First-principles data

| compound | space group | system | theory | mean-field Néel temperature T_N from disordered spin configurations [K] |
|---|---|---|---|---|
| Mn4FeAl5 | P4/mmm | transition: Néel | r2SCAN disordered spins | 1019 |